* Mg-Ti-Au compound MgTiAu4 (P4/mmm, #123): PBEsol ΔEf -0.46 eV per atom
* indium gallium tungsten oxide In3Ga3WO12 (R3, #146), neutral gallium antisite on the indium site (Ga_In), 38-atom host supercell: DD-r2SCANH calculated largest energy gap near the Fermi level 4.601 eV, calculated highest occupied to lowest unoccupied eigenvalue gap 4.601 eV
* CaBe2N2 (I4/mcm), (100) surface, 5.5 Å film: HSE06 E_surf 2.33 J m⁻²
* Cu4Zn2SnGeSeS3Te4 (Cm): HSE06 calculated band-gap energy 0.36 eV